CuNi7Sn8 (space group P-3m1)
functional: SevenNet-0 (machine-learned potential)
Voigt–Reuss–Hill shear modulus: 25.36 GPa
Hill-averaged Young's modulus: 70.32 GPa
elastic constant C11: 126.2 GPa
elastic constant C12: 95.66 GPa
elastic constant C13: 82.35 GPa
elastic constant C33: 157.0 GPa

Co5CuTi6 (space group Cmmm), (100)-plane biaxial strain: +2%
functional: r2SCAN meta-GGA
remark: doubtful
cell volume per atom: 14 Å^3/atom